Calculated properties

Formula & System & Method & Remark & Result \\
\hline
vacuum-separated HfO$_{2}$ (001) slab containing 6 cation planes and constructed from the non-centrosymmetric orthorhombic structure (space group Pca2_1) & polar direction c, 1×2 lateral cell, positive face capped with 2 OH⁻ and negative face with 2 H⁺, 2 Sm atoms on the Hf sublattice and 1 vacant O site per 52 Å² cell, dopants confined to the outermost cation layer of the negative-polarity face & one-shot HSE06 on r2SCAN+rVV10 orbitals and geometries & not checked against measurements & solution energy of Sm taking up bixbyite Sm$_{2}$O$_{3}$ and giving off monoclinic HfO$_{2}$ -0.545 eV per Sm \\
m-ZrO$_{2}$ (001) slab in vacuum (P21/c, 6 cation layers) & (2×1) surface supercell, unpassivated, 2 Sm_Zr + 1 V_O per 54 Å², dopants in the central layers & r2SCAN+rVV10 & not checked against measurements; the doped film is only metastable; includes a rearrangement of a face & solution energy of Sm taking up bixbyite Sm$_{2}$O$_{3}$ and giving off monoclinic ZrO$_{2}$ 0.276 eV per Sm; magnitude of the change in the vacuum-level step ΔE$_{vac}$ due to doping 0.58 eV \\
freestanding anatase-phase (I41/amd) TiO$_{2}$ nanosheet with (101) faces and 6 cation layers & 2×1 lateral cell (39 Å²), no adsorbates, 2 substitutional Sm at Ti sites and 1 V_O, dopants in the subsurface cation layer & r2SCAN on r2SCAN+rVV10 geometries & not checked against measurements & solution energy (taking up bixbyite Sm2O3 and giving off rutile TiO2) 0.663 eV per Sm; Δ(E$_{vac}$,near − E$_{vac}$,far) on doping (faces near to and far from the dopants) -0.57 eV \\